Cu3In2 in P-3m1, no. 164 (at the lattice parameters of Ag3In2) was studied in r2SCAN+SOC, where its mean density of states in a window of roughly ±0.2 eV centred on E_F equals 0.291 states/eV per atom.
Cd2SnS2Se in P3m1, no. 156 (at the lattice parameters of Pb2SnS2Se) was studied in HSEsol (remark: doubtful: a control may not isolate what it is meant to, or may not be quite as described), where its theoretical smallest valence-to-conduction band gap at the same k-point equals 0.885 eV.
Pt2Pd in Fmmm was studied in DFT-PBEsol, where its mean density of states in a window of roughly ±0.4 eV centred on E_F equals 1.548 states/eV per atom.
NaSbO2 in C2/c was studied in DFT-HSE06, where its theoretical VBM–CBM gap equals 2.32 eV.
IrPt2Al2 in P-3m1, no. 164 (at a pressure of 5 GPa) was studied in DFT-HSE06, where its theoretical VBM–CBM gap equals 0.00 eV.
Within PET-OMAD-S (machine-learned potential), PbGeSi4 in P3m1 is found to have an elastic stiffness c44 of 24.13 GPa, a VRH Poisson's ratio of 0.307, a v_L (polycrystal) of 4.737 km s⁻¹, a S-wave velocity of the polycrystalline material of 2.502 km s⁻¹ and a θ_D from the mean sound velocity of 291.6 K.
Within DFT-r2SCAN, Cs4AuCuAs2 in C2/m, no. 12 is found to have a volume of 35.8 Å³/atom.
Within DFT-PBEsol, InAl3Sb2As2 in R3m is found to have a B_0 of 57 GPa.